Simulation summary

Crystal	Space group	System	Method	Remark	Result
a-InGaZnO (In:Ga:Zn = 5:1:6)	-	Zn atom (bonded to 4 O at 1.94 to 2.03 Å), defect-free, quenched sample 1	HSE06 on r2SCAN geometries	such values missed their lab check; a learned potential made the glass	⁶⁷Zn C_Q -14.0 MHz
hydroxylated anatase TiO2(001) slab with 4.7 terminally bound OH per nm² of surface	-	Hf atom (in C11H24HfN3; bonded to 3 N and 5 C, and to O of the surface) of reacted HfCp(NMe2)3 (turned into C11H24HfN3 (with H from the slab, on O)), coverage 0.78 per nm²	PBEsol ΔSCF on r2SCAN+rVV10 geometries	its lab check passed, but had no case like this; the real surface's full reconstruction is left out; its calibration, in a metal, may not carry over; other products may be lower; less sure for a transition metal in a compound	Hf 4f7/2 BE (vs. E_vac of the adsorbate-free surface, one-point calibration to experiment) 20.57 eV
the reaction CNH2* → NH2* + C* on Si-terminated hexagonal MoSi2(10-11)	-	-	RPBE//rev-vdW-DF2	not checked against measurements	energy change of the surface reaction, each species adsorbed on its own -0.80 eV
zinc blende gallium(III) phosphide	F-43m	Ga vacancy defect (Vac_Ga), charge -2, spin 1/2, about C3v symmetry, nucleus: P with 3 Ga at 2.32 to 2.34 Å, 3.64 Å from the atom with the most spin, mean of 3 alike	HSE06	the isotropic part lacks core polarization	eigenvalue of A(³¹P) closest to zero 56.8 MHz; median-magnitude eigenvalue of A(³¹P) 57.4 MHz; ³¹P HFC A_zz (principal value of largest magnitude) 88.2 MHz
amorphous SiO2 with 4.1 OH per nm²	-	reaction MoF6 → MoF5* + F* at a full inhibitor layer of acetylacetone (enol) (bound by Hacac → C5H7O2* + H*; 0.7 per nm²), 1.45 nm² cell	r2SCAN+rVV10	not checked against measurements; from a constrained structure, not a true saddle; one patch of a glass that a learned potential made; the slab has a lower form	apparent activation energy relative to the separated reactants 0.00 eV; E_TS − E_IS, with the adsorbed state as initial state (IS) 0.74 eV
gaseous Cu(N2)	-	name: (dinitrogen)copper	ωB97M-V//ωB97X-D3(BJ)	-	Cu-centred 4s character of the orbital holding the additional electron in the structurally relaxed anion 100 %; root-mean-square (RMS) radius of the orbital occupied by the extra electron in the geometry-optimized anion 2.2 Å
InGaZnO4 (amorphous)	-	O atom (bonded to 1 In, 1 Ga and 2 Zn; 3.59 Å from the defect) at an O vacancy (charge +2; the missing O was bonded to 1 In and 3 Zn; nearest metals Zn at 2.0 Å, Zn at 2.1 Å, In at 2.3 Å, Zn at 2.6 Å and In at 3.2 Å)	r²SCAN	not checked against measurements; a learned potential made the glass; without the cell's charged background, about 0.2 eV higher per unit of positive charge; with the core hole its sign may differ	O 1s binding energy shift in the initial-state approximation, relative to the O mean in the pristine film 0.23 eV; defect-induced initial-state shift in the O 1s binding energy of the same atom 0.11 eV
Ge (Fd-3m) doped with 0.463 at.% substitutional Sb (2.0×10²⁰ cm⁻³)	-	periodic array of neutral dopants, at the undoped r2SCAN lattice, no spin-orbit coupling, conduction band edge taken at L	TASK on r2SCAN geometries	not checked against measurements	free electrons per dopant 1